| Crystal | Space group | System | Method | Remark | E_vac − E_CBM [eV] |
|---|---|---|---|---|---|
| antifluorite dilithium oxide(1 1 0) surface | - | 11.3 Å thick film | SCAN | - | 1.19 |
| ordered AgCl0.5Br0.5(0 1 0) surface | Fmm2 | 5.9 Å thick film | r2SCAN meta-GGA | - | 3.84 |
| CoTeO3 | Pnma | (100) surface, 12.0 Å film | HSE06 hybrid DFT | not the ground state | 3.43 |
| silver copper aluminum telluride AgCuAl2Te4 | I-42m | (1 0 0) surface, 15.2 Å thick film | r2SCAN meta-GGA | - | 4.40 |
| ordered Sr0.5Ca0.5O(1 1 0) surface | P4/mmm | 22.3 Å thick film | HSE06 hybrid DFT | doubtful: two programs disagree under PBEsol | 0.80 |
| magnesium bismuth telluride MgBi2Te4 | R-3m | freestanding sheet, layer count 1 | HSE06+D3 | - | 3.88 |
| monoclinic Sr2ScSbO6(0 1 0) surface | - | 11.4 Å thick film | DFT (PBEsol) | - | 3.80 |
| titanium tin platinum sulfide TiSnPtS6 | R3 | freestanding sheet, 3L | HSEsol | doubtful: the cells may differ in a second way, such as a distortion that only some of them made, so their differences needn't come from the stated change | 5.43 |
| Ag2CdSiS3Se(0 1 0) surface | Cm | 11.7 Å thick film | MS0 | - | 4.28 |
| yttrium indium selenide YInSe2 | R3m | (11-20) surface, 4.0 Å thick film | HISS | - | 2.91 |
| ordered In0.6Al0.4Sb(11-20) surface | R3m | 9.0 Å thick film | HSE06 hybrid DFT | - | 3.75 |
| Ca2PF(0 1 0) surface | Pmmn | 4.2 Å thick film | DFT (PBEsol) | - | 1.95 |